First-principles data

At the DFT-HSE06 level, CaHf6TiCo6PtSb7As in R3m shows a highest principal lattice thermal conductivity at 300 K from the Peierls–Boltzmann equation with the HSE06 hybrid functional of 8.75 W/mK.

According to DFT-r2SCAN, monoclinic RbPbTiTaS6 in P21/m, monoclinic has a magnetic moment of 0.0 Bohr magnetons per atom.

At the r²SCAN+DMFT at 600 K with a fixed double counting, paramagnetic, with an assumed rate for phonons level, rhombohedral Fe7Si6 in R-3, rhombohedral (double counting: fixed, bands: r2scan, kelvin: 600) shows an electrical resistivity at 600 K from dynamical mean-field theory of 522 μΩ·cm and a DFT+DMFT thermopower S(600 K) of -25 μV K⁻¹.

According to DFT-HSE06, tetragonal Ag2CuTaS4 in P-42m, tetragonal has a calculated band gap of 2.8 eV.

According to PBE0, rhombohedral Cu3Fe4AuO8 in R-3m, rhombohedral has a magnetic moment of 1.2 Bohr magnetons per atom.

At the DFT-r2SCAN level, monoclinic AgGeTaO5 in C2/c, monoclinic shows a shear elastic modulus of 39 GPa and a Young's modulus of 105 GPa.

At the DFT-r2SCAN level, orthorhombic K5AlO4 in Pca21, orthorhombic shows a magnetic moment of 0.0 Bohr magnetons per atom.

At the DFT-PBEsol level, the (1 1 0) face of cubic Cs2HgCdF6 in Fm-3m, cubic shows a surface energy of 0.3 J m-2.

According to DFT-r2SCAN, orthorhombic SrCoN in Cmcm, orthorhombic has a ΔH_f of -0.6 eV per atom.

According to DFT-r2SCAN, rhombohedral Ca2Sc3N4 in R-3m, rhombohedral has a ΔH_f of -1.7 eV per atom.

According to r²SCAN+U, orthorhombic TlCuO in Cmcm, orthorhombic has a theoretical density of 6.66 g/cm³ and an energy relative to the most stable decomposition products of 61 meV per atom.

According to DFT-r2SCAN, rhombohedral Bi6WO12 in R-3, rhombohedral has a bulk elastic modulus of 67 GPa.

At the a photodiode's simulation (drift-diffusion, with HSE06's gap and carriers and r²SCAN+rVV10's spectrum) level, CaGa2Ge2As2 in R-3m (wavelength: 850, thickness: 1000, diameter: 20, bias: 1, gap: HSE06, bands: hse06) shows a photodiode f_3dB of 28.73 GHz, a quantum efficiency under 850 nm illumination of 89 %, a product of 3 dB bandwidth and QE of 25.51 GHz and a saturation photocurrent density of 2319.9 A/cm².

At the phonons alone in PBEsol, at 300 K level, hexagonal Ti3BeB5 in P-62m, hexagonal shows an electron mean free path at 300 K of 20.2 nm.

According to r²SCAN+D4, orthorhombic Th2Te5 in Cmcm, orthorhombic has a shear elastic modulus of 16 GPa and a Young's modulus of 42 GPa.

At the r²SCAN+rVV10 level, orthorhombic ThCu5Sn in Pnma, orthorhombic shows an ω_p (maximum over directions) of 2.45 eV and a plasma frequency anisotropy (ω_p,max − ω_p,min) of 0.86 eV.